{"formula": "monoclinic Ga₄N₃As(010) slab", "sg": "Cm", "case": "5.0-Å-thick slab", "xc": "HSE06", "computed minimum direct band gap [eV]": 1.826}
{"formula": "rhombohedral La₂YScO₆", "sg": "R3", "xc": "PBEsol", "formation energy [eV/atom]": -3.48}
{"formula": "Mn2Co3Ge", "sg": "P-3m1", "xc": "PBEsol+DMFT", "long-time d-shell moment in the paramagnet (maximum over sites) [μ_B]": 3.360, "instantaneous d-shell moment (maximum over sites) [μ_B]": 3.555}
{"formula": "γ-Ti3O5", "sg": "C2/c", "case": "Al substituting for O (site 1 of 3), 1 in 20", "xc": "r2SCAN", "unit-cell parameter a [Å]": 9.861, "unit cell dimension b [Å]": 5.105, "unit-cell parameter c [Å]": 7.351, "mean dopant-site bond length (CN = 4) [Å]": 1.874, "change in average atomic volume [%]": 1.444}
{"formula": "hexagonal Ti₂TaB₆", "sg": "P6/mmm", "xc": "r2SCAN", "N(E) within ~0.4 eV of E_F [states/eV per atom]": 0.214}
{"formula": "Sc₂HfGa", "case": "slab model of the (110) surface, roughly 9 angstroms thick, using the ordered phase's crystallographic axes, outermost gallium atoms replaced by lead", "xc": "PBEsol", "work function [eV]": 4.04}
{"formula": "Cr2B", "sg": "I4/mcm", "case": "(101) surface, 9.8 Å film", "xc": "PBEsol", "work function [eV]": 4.35, "experiment": "Cr2B (phase not stated): work function 2.58 eV (298 K)"}
{"formula": "tetragonal tantalum phosphide", "sg": "I4₁md", "xc": "LDA", "remark": "doubtful: it includes the strain energy of another functional's geometry", "formation energy [eV/atom]": -1.04}